Calculated properties

crystal, theory, shortest distance across [Å], interface dipole [eV]
film of P21/m Ta2Se3 (10-1) on Fm-3m Li2Se (110), r2SCAN+rVV10, 2.78, 0.182